First-principles data

When monoclinic F8GeNi2 in C2/m, monoclinic is calculated with r2SCAN+U and HSE06, the highest polar LO phonon frequency is 697 cm-1.